Simulation summary

According to r2SCAN, with independent particles, ordered Ga$_{0.5}$Al$_{0.5}$Bi (I$\bar{4}$2d) has a thin-film extinction coefficient (k) at λ = 193 nm of 2.11 and a n (film, λ = 193 nm) of 0.74.

According to r2SCAN+rVV10, with independent particles, GeHgSe (P2$_{1}$/m) has a thin-film extinction coefficient (k) at λ = 193 nm of 1.88, a n (film, λ = 193 nm) of 0.93 and an absorber thickness for OD = 3 at λ = 193 nm of 60 nm.